Simulation summary

With DFT (PBEsol), we obtain for YLu3S8 [P1] a lowest q = 0 optical phonon frequency ν_opt (minus sign if imaginary) of 60.17 cm^-1, a mean high-frequency relative permittivity of 7.541 and a zero-frequency electronic refractive index (directional average) of 2.746. With DFT (r2SCAN), we obtain for CsSrBiBr6 [P312, #149] (+1.6% equibiaxial strain in (11-20), other strain components zero) a lowest q = 0 optical phonon frequency ν_opt (minus sign if imaginary) of 18.21 cm^-1, a mean high-frequency relative permittivity of 2.825 and a zero-frequency electronic refractive index (directional average) of 1.681. With DFT (PBEsol), we obtain for Al2ZrO5 [Cmcm, #63] (under biaxial strain of -0.5% in the (001) plane) a lowest q = 0 optical phonon frequency ν_opt (minus sign if imaginary) of 55.31 cm^-1, a mean high-frequency relative permittivity of 3.703 and a zero-frequency electronic refractive index (directional average) of 1.924. With DFT (PBEsol), we obtain for ordered Sc0.2Al0.8N [I-4m2, #119] (uniaxial strain ε = -2.25% along [100]) a lowest q = 0 optical phonon frequency ν_opt (minus sign if imaginary) of 128.1 cm^-1, a lattice thermal conductivity at room temperature, averaged over x, y and z of 90.81 W/m·K, a phonon thermal conductivity κph in the plane normal to c at room temperature of 117.8 W/m·K and an average lattice thermal conductivity of the isotopically pure crystal at room temperature of 90.88 W/m·K. Calculations on wurtzite SiGe [P63mc] (at 1 GPa) with PET-MAD-S 1.6 (machine-learned potential) yield a lowest q = 0 optical phonon frequency ν_opt (minus sign if imaginary) of 79.97 cm^-1. With PET-MAD-S 1.6+D3(BJ) (machine-learned potential), we obtain for CsRb2Ir3S6 [Cm, #8] (under biaxial strain of +1% in the (001) plane) a lowest q = 0 optical phonon frequency ν_opt (minus sign if imaginary) of 72.70 cm^-1. Calculations on ZrAg5O3 [P31m] with AM05 yield a lowest q = 0 optical phonon frequency ν_opt (minus sign if imaginary) of 56.74 cm^-1. With DFT (PBEsol), we obtain for HfIrAu2 [P4/mmm, #123] a lowest q = 0 optical phonon frequency ν_opt (minus sign if imaginary) of 86.52 cm^-1, an ab-plane electron-phonon resistivity at room temperature of 25.93 μΩ-cm, a phonon-limited electrical resistivity ρc at room temperature of 72.16 μΩ-cm, an EPC constant λ of 0.434 and an electron mean free path at room temperature of 4.719 nm.